First-principles data

| Crystal | Space group | Theory | Formation energy [eV/atom] |
|---|---|---|---|
| ScTaO4 | C2/c | SevenNet-0 (machine-learned potential) | -3.18 |